Simulation summary

According to r2SCAN+U, Co3(BO3)(PO4) in Cm has a formation energy of -2.0 eV/atom. According to DFT (r2SCAN), Ba₃HfO₉Ti₂ in P3̄m1, #164 has a formation energy of -3.5 eV/atom. According to DFT (r2SCAN), Hg2ZnS3 in Cmc21 has a formation energy of -0.5 eV/atom. At the DFT (r2SCAN) level, Ba4SrAu2O8 in I4/mmm shows a formation energy of -2.1 eV/atom. According to DFT (r2SCAN), La₃NbO₇ in C222₁, #20 has a formation energy of -3.6 eV/atom. At the DFT (r2SCAN) level, CsNdTa2O7 in P4/mmm shows a formation energy of -3.2 eV/atom. According to DFT (r2SCAN), Mg₄O₉V₂ in P3̄c1, #165 has a formation energy of -2.8 eV/atom.